{"formula": "monoclinic hafnium oxide", "sg": "P21/c", "case": "tantalum-lanthanum pair (Ta_Hf–La_Hf), net charge 0 e", "xc": "r2SCAN meta-GGA", "QTAIM charge of a single O atom 3.1 Å away from the defect centre [e]": -1.32, "QTAIM charge of a single O atom 3.3 Å away from the defect centre [e]": -1.35, "QTAIM charge of a single O atom 3.4 Å away from the defect centre [e]": -1.32, "QTAIM charge of a single O atom 3.6 Å away from the defect centre [e]": -1.34, "QTAIM charge of a single O atom 3.7 Å away from the defect centre [e]": -1.33, "QTAIM charge of a single O atom 4.0 Å away from the defect centre [e]": -1.35}